Computed values

CH3C(O)2CHC(CH3)O/Pt(111); RPBE//rev-vdW-DF2 (remark: the same calculation in rev-vdW-DF2 missed its lab check); formation energy referenced to gas-phase CH4, H2O and H2: 8.85 eV
gas-phase dissociative ionization e⁻ + Nb(O)HEt2 → NbHEt2⁺ + O + 2 e⁻; B2GP-PLYP-D3(BJ)//ωB97X-D3(BJ) (remark: not checked against measurements); thermodynamic threshold (T = 0 K): 14.22 eV